Calculated properties

Formula	Symmetry	System	Theory	Remark	Result	expt.
Ba₂O₆SnZr	Fm3̄m	-	GGA-PBEsol	-	arithmetic mean of the Voigt and Reuss shear moduli 95.45 GPa; VRH Young's modulus 238.8 GPa; single-crystal elastic constant C11 298.6 GPa; single-crystal elastic constant C12 90.13 GPa; single-crystal elastic constant C44 90.00 GPa	-
AgSbSe	C2/m	-	r²SCAN	-	formation energy from the elements -0.08 eV/atom	-
MAX-phase niobium gallium carbide	-	+2.4% biaxial strain in the (10-10) plane	HSE	without LO-TO splitting	maximum zone-center phonon frequency (no LO-TO splitting) 668 1/cm	-
Ga5PAs4	I-4m2	-	DD-RSH-CAM	-	computed E_g (direct) 1.584 eV	GaP0.2As0.8 (alloy, F-43m): band gap = 1.65 eV (300 K, direct, electroreflectance)